{"formula": "Al5Sb2P2As", "sg": "C2", "xc": "r2SCAN", "remark": "doubtful: it includes the strain energy of another functional's geometry", "energy of mixing from Al5P4As and Al5Sb4As in the I-4 structure [meV/atom]": 30.66}